Computed values

Compound; Case; Theory; Remark; Result
ZrCp(NMe2)3 adsorbed on Si(100)-(2×1), with one H on each dimer atom; non-dissociative adsorption, θ = 0.85 nm⁻²; rev-vdW-DF2//r²SCAN+rVV10; not checked against measurements; adsorption energy, negative when adsorption is favourable -0.64 eV
CO on an amorphous HfO2 film surface with [OH] = 6.7 nm⁻²; non-dissociative adsorption, θ = 0.84 nm⁻²; RPA+rSE@PBEsol//r²SCAN+rVV10; "not checked against measurements; probably bound too strongly, as single excitations are large; one small patch, and a learned potential made the glass"; adsorption energy, negative when adsorption is favourable -0.47 eV
C2H4 adsorbed on amorphous SiO2 with 4.1 OH per nm²; coverage 0.69 per nm², intact; HSE06-D3//r²SCAN+rVV10; "the same calculation in r2SCAN+rVV10 missed its lab check; one small patch, and a learned potential made the glass; the surface is metastable, as it has a lower form; at best metastable, as a reacted form is lower in r2SCAN+rVV10"; adsorption energy, negative when adsorption is favourable -0.46 eV
tBuCOOH adsorbed on amorphous Al2O3 with 7.2 OH per nm²; non-dissociative adsorption, θ = 0.90 nm⁻²; RPBE-D3//r²SCAN+rVV10; "not checked against measurements; one small patch, and a learned potential made the glass; the surface is metastable, as it has a lower form"; adsorption energy, negative when adsorption is favourable -1.30 eV
Mo(CH2CHCH2)Cp(CO)2 adsorbed on Mo(111); -; r²SCAN+rVV10//rev-vdW-DF2; "the same calculation in rev-vdW-DF2 missed its lab check; some starts fell apart, so it may be short-lived"; "surface binding energy of the adsorbate, Eb (negative if bound) -4.52 eV; formation energy referenced to solid Mo and gas-phase CH4, H2O and H2 9.58 eV"